Simulation summary

Si: the Si(001) surface with 1 Br, 1 Cl, 1 Si and 1 H added, structure e84c77 by PBEsol => relative energy (starting structure = 0) -0.30 eV
NbTa2Cl7 (I4/mmm), chlorine vacancy defect by r2SCAN+rVV10, against HSE06's band edges => donor ionization energy ΔED from the conduction band edge 0.71 eV, energy of the defect's acceptor level (E_VBM = 0) 1.20 eV, deepest defect transition level, from the nearer of the VBM and CBM 0.49 eV
Th2N2Se (P-3m1) by r2SCAN => enthalpy of formation -2.20 eV/atom
Pd3In/Rh(111) slab strained by +1.5% and held at 170 °C by RPBE adsorption energies and vibrations in a desorption rate by detailed balance => desorption temperature (Td) 324 K
TaLaRa2O6 (I4/m) by r2SCAN => cell volume per atom 16.8 Å³/atom
Sn2Ga2ZnS8 (P-4), (001)-oriented surface by r2SCAN+rVV10 => ionization potential 6.34 eV
SnSe, doped with 10^18.65 cm⁻³ Na, grown at 400 °C with anion share 1 by r2SCAN => log10 p (cm^-3) 19.74, acceptor level measured from the valence-band edge 0.00104 eV, compensating charge density (log10 of the value in cm⁻³) 12.32, log10 of the solubility limit in cm⁻³ 20.18, dopant supersaturation -0.300 eV
Heusler Ni2ZrGa (Fm-3m) by r2SCAN => crystallographic density Dx 8.30 g/cm³, ΔE vs. competing phases 66 meV/atom, cohesive energy Ec 5.00 eV/atom, density of states at the Fermi level 0.80 per eV per atom
C54 TiGe2 (Fddd), (010)-oriented surface by r2SCAN => γ_surf 1.31 J/m²
tetragonal LaOCl (P4/nmm) by r2SCAN => crystallographic density Dx 5.36 g/cm³, ΔE vs. competing phases -206 meV/atom, cohesive energy Ec 6.20 eV/atom [lab value: density 5.41 g/cm³ (PbFCl type, X-ray density from lattice constants, X-ray diffraction)]
TaLi3O4 (P2/c) by r2SCAN => enthalpy of formation -2.72 eV/atom
LuNa3I6 (C2) by r2SCAN+rVV10 => crystallographic density Dx 4.53 g/cm³, ΔE vs. competing phases 12 meV/atom, cohesive energy Ec 3.16 eV/atom
BiSnAsTe (F-43m), (100)-oriented surface by r2SCAN+rVV10 => γ_surf 0.41 J/m²
RePd (P-6m2), (11-20) surface by r2SCAN+rVV10 => WF 4.65 eV
half-Heusler RuZrSb by r2SCAN+rVV10 => crystallographic density Dx 8.36 g/cm³, cohesive energy Ec 5.81 eV/atom, density of states at the Fermi level 1.31 per eV per atom
LiRu2Al3 (P4/mmm) by r2SCAN+rVV10 => enthalpy of formation -0.57 eV/atom
CdSeO4 (Cmcm) by r2SCAN => crystallographic density Dx 5.28 g/cm³, ΔE vs. competing phases 23 meV/atom, cohesive energy Ec 3.46 eV/atom
Ba3NiCu2 (P63/mmc) by r2SCAN => enthalpy of formation 0.04 eV/atom
tris(dimethylamino)silane (TDMAS) at 120 °C by B3LYP-D3(BJ) => TS energy on the oxide surface 0.24 eV, surface reaction energy on oxide -0.83 eV
rutile TiO2 (P42/mnm), element: Ti by PBEsol+U+V (U and V by linear response) => maximum local magnetic moment (PBEsol+U+V) 0.00 Bohr magnetons
griceite (LiF) by r2SCAN => enthalpy of formation -3.17 eV/atom [lab value: formation enthalpy -147.45 kcal/mol (single crystal, 298.15 K)]
RhTiBa (P4/nmm) by r2SCAN => crystallographic density Dx 5.28 g/cm³, cohesive energy Ec 4.47 eV/atom, density of states at the Fermi level 0.812 per eV per atom
Cu2KSe2 (I4/mmm) by PBE => enthalpy of formation -0.53 eV/atom
natrite (Na2CO3) by r2SCAN+rVV10 => magnetic moment 0.00 Bohr magnetons per atom